Computed values

a 2-atom Sb nanocluster on a single-layer 1T-PtSe2 nanosheet (putative global minimum, unreacted with the surface) was studied in PBEsol (remark: the same calculation in r2SCAN+rVV10 missed its lab check; the intact adatom is only metastable), where its binding energy per atom against isolated adatoms (positive if bound) equals 1.14 eV and its energy to detach one atom as an isolated adatom equals 2.28 eV.

The ligand transfer F* + SOCl2 → Cl* + SOFCl, which hands Cl to a top Mg atom (originally bonded to 5 F) on MgF2(110) (1.58 nm² surface cell) was studied in r2SCAN+rVV10, where its zero-point correction to the activation barrier (from the adsorbed state) equals -0.03 eV, its zero-point correction to the transition-state energy (relative to the separated reactants) equals 0.01 eV and its zero-point correction to the adsorption energy before reaction equals 0.03 eV.

The ligand transfer F* + PCl3 → Cl* + PFCl2, which hands Cl to a top Zn atom (originally bonded to 4 F and 1 O) on fluorinated (10-10)-oriented wurtzite ZnO, fluorine areal density 11.9×10¹⁴ cm⁻² (1.34 nm² surface cell) was studied in HSE06-D3(BJ)//r2SCAN+rVV10 (remark: r2SCAN+rVV10 missed its lab check on barriers; a higher saddle may lie on the way; the barrier may be largely the molecule's release from another site; the product has a lower form; the surface is metastable, as it has a lower form), where its overall barrier (largest rise from any state to a later one, desorption included) equals 0.67 eV.

an isolated Ge atom on 2×1-reconstructed Si(100) with each dimer atom capped by one Cl was studied in rev-vdW-DF2 (remark: the same calculation in r2SCAN+rVV10 missed its lab check on barriers; the adatom is metastable, as it's lower once it enters or rearranges the surface; it may sink or react before it hops), where its hopping diffusion barrier in the easiest direction equals 1.117 eV.

a single Sn adatom at a close-packed step of fcc Co(100) was studied in transition-state theory on r2SCAN+rVV10 with RPBE's prefactor (remark: this method missed its lab check on barriers), where its rate per path of hopping along the step's foot (25 °C) equals 1.6e+08 s⁻¹, its rate per path of hopping along the step's foot (100 °C) equals 1e+09 s⁻¹, its rate per path of hopping along the step's foot (250 °C) equals 8.5e+09 s⁻¹ and its rate per path of hopping along the step's foot (400 °C) equals 2.7e+10 s⁻¹.

Within DD-PBE0 on HSE06 geometries, a substitutional Ti impurity at the Hf site next to a substitutional C impurity at the O site (Ti_Hf–C_O) in ferroelectric orthorhombic HfO2 (charge +1, spin 1/2, on the O site with 3 Hf at a mean 2.10 Å, about C1 symmetry, nucleus: Ti with 6 O at 1.92 to 2.20 Å and 1 C at 1.94 Å, part of the defect, 1.94 Å from the atom with the most spin) (remark: not checked against measurements; this charge is never the stable one; the electron may be partly the host's own) is found to have a quadrupole coupling eQVzz/h of ⁴⁷Ti of -55.8 MHz.

A recoiling Si atom in Si2N2O (sinoite structure, axes c < b < a, bonded to 3 N and 1 O, 200-atom cell at 0 K, kicked about 3° off [100], 59° from pointing at a bonded neighbour, on a line that passes 1.5 Å from the N atom 0.9 Å ahead, one trajectory after a recoil of 51.4 eV) was studied in HSE06 on r2SCAN geometries (remark: not checked against measurements), where its potential energy over the perfect crystal's (at the trajectory's highest frame) equals 40.87 eV.

Within r²SCAN, Cu_i at the 30° Sb-core Shockley partial in gallium antimonide GaSb [F-43m] (Burgers vector 1/6⟨112⟩, line along ⟨110⟩, glide plane (111), core structure: glide set, with its core atoms paired along the line, one defect per 17.3 Å of line) (remark: this method missed its lab check in Si; includes the potential of a charged line, which depends on the cell) is found to have a binding energy to the dislocation (positive if they attract, Fermi level 0.09 eV above the valence band) of 0.66 eV and a binding energy to the dislocation (positive if they attract, Fermi level 0.36 eV above the valence band) of 1.20 eV.

Within rev-vdW-DF2, the reaction Ru(acac)2(CO)2* + O* → Ru(CH3C(O)CHC(CH2)O)(acac)(CO)2* + OH* on Ru(10-15) (acac: acetylacetonate) (remark: this method puts whole depositions too far uphill) is found to have a reaction energy (each species adsorbed separately) of -1.55 eV.

Within transition-state theory with Eckart tunneling on CCSD(T)//ωB97X-D3(BJ), Si(CH3)4 + N2H4 → Si(CH3)3(NHNH2) + CH4 (gas-phase protonolysis) (remark: the same calculation in ωB97M-V missed its lab check on rates) is found to have a log10 of the rate constant in cm³ molecule⁻¹ s⁻¹ (100 °C, high-pressure limit) of -43.5, a log10 of the rate constant in cm³ molecule⁻¹ s⁻¹ (200 °C, high-pressure limit) of -37.2, a log10 of the rate constant in cm³ molecule⁻¹ s⁻¹ (300 °C, high-pressure limit) of -33.1 and a log10 of the rate constant in cm³ molecule⁻¹ s⁻¹ (400 °C, high-pressure limit) of -30.1.

Within RPBE on r2SCAN geometries, Rh_i migration in iridium silicide IrSi [Pnma] (cell setting with b < a < c) (remark: not checked against measurements) is found to have a migration barrier (along [010]) of 1.58 eV, a migration barrier (in all three dimensions) of 2.34 eV, a solution energy at the highest saddle (against bulk Rh) of 3.16 eV, an energy of the true interstitial above the lowest form, where it takes a host atom's site of 0.08 eV and a migration barrier as a true interstitial, never resting on a host atom's site of 1.99 eV.

Within r²SCAN, C at an interstitial site (C_i) in tantalum nitride TaN [P-62m] (most stable site, C replaces N and kicks it off its lattice site, C bonded to 5 Ta, displaced N off-lattice) is found to have a vibrational energy ħω of C in the fixed host (lowest of three modes) of 84 meV, a vibrational energy ħω of C in the fixed host (middle of three modes) of 86 meV and a vibrational energy ħω of C in the fixed host (highest of three modes) of 93 meV.

A substitutional Sb impurity at the In site (Sb_In) in ZB InP (ground-state configuration in each charge state) was studied in HSE06, where its change in formation energy at a hydrostatic volume change of -1.5% (charge +1, Fermi level at the valence band top) equals 55 meV, its change in formation energy at a hydrostatic volume change of +1.5% (charge +1, Fermi level at the valence band top) equals -53 meV, its change in formation energy at -2% biaxial strain in the (001) plane (charge +1, Fermi level at the valence band top) equals 133 meV, its change in formation energy at +2% biaxial strain in the (001) plane (charge +1, Fermi level at the valence band top) equals 53 meV, its change in formation energy at -1% strain under uniaxial stress along [110] (charge +1, Fermi level at the valence band top) equals 63 meV and its change in formation energy at +1% strain under uniaxial stress along [110] (charge +1, Fermi level at the valence band top) equals 9 meV.

Within RPBE//rev-vdW-DF2, AlI3 on NiAl(110) (Al/Ni termination) precovered by N,N′-diisopropylacetamidinate at 1.2 per nm² (1.64 nm² cell, iPr-amd: N,N'-diisopropylacetamidinate) (remark: the same calculation in rev-vdW-DF2 missed its lab check on clean surfaces; a bond is so stretched that an adsorbate may be little more than its pieces; an adsorbed state may be short-lived; it may split as it lands) is found to have an adsorption energy (negative if bound) of 0.53 eV.

the reaction SiH2Cl2* → SiHCl2* + H* on Si-terminated NiSi2(111) precovered with 8.7 Cl per nm² (1.15 nm² cell) was studied in rev-vdW-DF2 (remark: this method missed its lab check on clean surfaces' barriers; the surface itself rearranges; it binds differently on the clean surface), where its energy of the transition state less that on the clean surface, both relative to the gas equals 1.53 eV.

Within r²SCAN, Hf0.5Zr0.5O2:(Y,P) in the polar Pca2₁ phase, on 3.12% and 3.12% of cation sites respectively (σ = 0, Hf15Zr15YPO64 SQS (one configuration), homogeneous P reversal through P4_2/nmc) (remark: not checked against measurements) is found to have an energy of the reversed state relative to the start, with the dopants left in place of -6.4 meV per formula unit and a spontaneous polarization (half the charge switched along c) of 40.4 μC/cm².

the process Hf(NH)Cl2(a) → Hf(HCl)NCl(a) at the Hf/N-terminated HfN(100) surface was studied in r2SCAN+rVV10//rev-vdW-DF2 (remark: this method puts whole depositions too far uphill), where its reaction energy (each species adsorbed separately) equals 3.14 eV.

Within DD-RSH-CAM, a substitutional Zr impurity at the C site (Zr_C) in CN4Si2 [Aea2] (remark: less sure for a partly filled d or f shell; the carriers may be the host's own; a charge may not be stable) is found to have a transition level above valence band (+2/+1) of 1.37 eV and a transition level below conduction band (+2/+1) of 6.09 eV.

Within HSE06 (partly with r2SCAN force constants) + T-matrix and Boltzmann transport, Al on C's site in 4H-SiC [P63mc] (4H polytype, hexagonal (h) C site, charge +4, 1 unpaired electron, Al relaxed off the site, like an interstitial beside a vacancy, no free-carrier scattering, 1e20 defects/cm³) (remark: the same calculation in r2SCAN missed its lab check on dopants that give free carriers; the defect's scattering is probably a little low; leaves out scattering by the defect's spin or reorientation; rough, as its electronic state depends on the k-points) is found to have a lattice thermal conductivity at 300 K (perpendicular to c) of 129 W/(m K) and a lattice thermal conductivity at 300 K (along c) of 117 W/(m K).

Within PBEsol on r2SCAN+rVV10 geometries, a shorted capacitor of polar (Pca21) ZrO2 (001) between Ti-ended TiN(111) electrodes (8 cation planes thick, rock-salt TiN strained to fit the film, abrupt single-domain model, polarization counted from cubic fluorite, with 1/2 O removed for each outermost cation at its top interface) (remark: not checked against measurements; a band edge is near the Fermi level in r2SCAN+rVV10, so carriers may spill into the film; electrons in the film probably pin an interface's barrier) is found to have a difference between the polarities in the two interfaces' mean electron barrier (polarized up minus down) of -0.13 eV.

Within r²SCAN, a Ga atom (bonded to 4 O; 3.27 Å from the defect) at interstitial H (charge -1; as H on metal; nearest metals Zn at 1.7 Å, Zn at 1.7 Å, Zn at 3.2 Å, Ga at 3.3 Å and Ga at 3.3 Å) in amorphous oxide of Ga and Zn in the atomic ratio 1:1 (remark: such values missed their lab check; a learned potential made the glass; usually not the lowest form at this charge) is found to have a quadrupole coupling C_Q of ⁷¹Ga of 16.1 MHz and a field-gradient asymmetry η of 0.06.

near-surface B diffusion into the Al-terminated Al3Ti(110) slab (1.4 B nm⁻², initial state: lowest-energy site ≤ 2.15 Å deep, final state: lowest-energy site 2.15–5 Å deep) was studied in RPBE + harmonic transition-state theory on rescaled rev-vdW-DF2 geometries and vibrations (remark: not checked against measurements), where its log10 of the rate constant in s⁻¹ (200 °C) equals -1.8, its log10 of the rate constant in s⁻¹ (300 °C) equals 0.8 and its log10 of the rate constant in s⁻¹ (400 °C) equals 2.7.

Within rev-vdW-DF2//r2SCAN+rVV10, the reaction AsH2C(CH3)3(g) + CH3* → AsHC(CH3)3* + CH4(g) (exchange with a surface group; the molecule's H atom bonds to the surface group's C atom, and the rest of the molecule stays on the surface) at a surface Ga atom on otherwise clean GaAs(001)-c(4×4)α (a neighbouring As bears H, the dimer is the middle one of its block, 1.28 nm² cell) (remark: not checked against measurements) is found to have an activation barrier (from the adsorbed state) of 1.47 eV, a transition-state energy (relative to the separated reactants) of 0.68 eV and a reverse barrier (from the adsorbed products) of 1.07 eV.

Within transition-state theory on HSE06-D3(BJ)//r2SCAN+rVV10 with a ωB97M-V cluster correction, the etch step (*O)2SiF2 + CHF3(g) → (*O)SiF3 + *OCHF2 (CHF3 breaking the Si-O back bond; once the site has reacted with 1 HF) on non-crystalline SiO2 bearing 4.1 fluorine atoms per nm² (reacting Si: initial d(Si-F) = 1.56, 1.57 Å, d(Si-O) = 1.60, 1.60 Å, 1.60 Å bond broken, 1.45 nm² supercell) (remark: r2SCAN+rVV10 missed its lab check on barriers; one patch of a glass that a learned potential made; one site of one small amorphous model; the surface is metastable, as it has a lower form) is found to have a log10 of the rate of crossing the barrier in s⁻¹ (from the gas at 1 Torr, per free site, 25 °C) of -38.9, a log10 of the rate of crossing the barrier in s⁻¹ (from the gas at 1 Torr, per free site, 250 °C) of -21.6, a log10 of the rate of crossing the barrier in s⁻¹ (from the gas at 1 Torr, per free site, 600 °C) of -12.2, a log10 of the rate constant of crossing the barrier in s⁻¹ (from the adsorbed state, 25 °C) of -32.0, a log10 of the rate constant of crossing the barrier in s⁻¹ (from the adsorbed state, 250 °C) of -13.1 and a log10 of the rate constant of crossing the barrier in s⁻¹ (from the adsorbed state, 600 °C) of -3.0.